Simulation summary

Q: What does hybrid DFT (HSE06) give for MgSiTeO6 (P312)?
A: The formation energy is -2.00 eV per atom.

Q: What does DFT (r2SCAN) give for Nb3CsO8 (100) (P21/m)?
A: The E_surf is 0.12 J m-2.

Q: What does hybrid DFT (HSE06) give for scandium(III) telluride (Fddd)?
A: The net magnetization is 0.00 μ_B/atom.

Task: estimate the DFT (r2SCAN) result for VSn2GaO6 (R3).
Answer: modulus of elasticity in shear 61 GPa and elastic modulus (E) 161 GPa